formula & symmetry & system & method & remark & result \\
\hline
9R Li & R-3m & - & DFT (PBEsol) & - & electronic DOS in a window of about ±0.2 eV centered on the Fermi energy 0.492 states/eV per atom; mean Fermi speed 7.686 10⁵ m/s \\
Ba6Ca2Ru4O17Cl & No. 12 & - & HSE06 hybrid DFT & - & electronic DOS in a window of about ±0.4 eV centered on the Fermi energy 0.432 states/eV per atom \\
KTi3O6 & No. 11 & - & r2SCAN meta-GGA & - & shortest nearest-neighbor distance 1.834 Å \\
SrCu2O2 & No. 70 & Ga substituting for Cu, substitution level 1/12 & rev-vdW-DF2 & doubtful: it includes the strain energy of another functional's geometry & substitutional energy 0.12 eV \\
AcZnAsO & No. 129 & - & rSCAN & doubtful: it includes the strain energy of another functional's geometry & formation enthalpy -2.08 eV/atom \\
Cd2Zn4S2TeSe3 & C2 & - & HSE06 hybrid DFT & - & V/N 22.2 Å^3/atom \\
(110)-oriented Ru2PtGa3 surface & No. 123 & film thickness 8.6 Å & r2SCAN+rVV10+SOC & - & electron work function 4.99 eV \\
Nb2CoAl3 & No. 194 & - & SevenNet-l3i5 (machine-learned potential) & - & Hill shear modulus 78.01 GPa; VRH Young's modulus 201.1 GPa; elastic stiffness constant C11 253.8 GPa; elastic stiffness constant C12 108.2 GPa; elastic stiffness constant C13 99.49 GPa; elastic stiffness constant C33 312.2 GPa \\
Cs2SrPb2Se4 & C2/m & (100) surface, 8.3 Å film & HSE06 hybrid DFT & - & CBM depth below vacuum 2.58 eV \\
MgCd6HgTe8 & P1 & neutral Cd vacancy (site 1 of 6), 32-atom cell & r2SCAN meta-GGA & - & mean outward displacement of first-shell atoms from the defect site -0.214 Å; maximum displacement of a host atom from its unrelaxed position 0.269 Å \\
Ti4Nb4Zn & No. 139 & - & r2SCAN meta-GGA & - & electronic DOS in a window of about ±0.2 eV centered on the Fermi energy 1.219 states/eV per atom \\
(110)-oriented zinc-blende BeO surface & - & film thickness 8.1 Å & LAK & doubtful: it includes the strain energy of another functional's geometry & surface energy γ 1.60 J/m² \\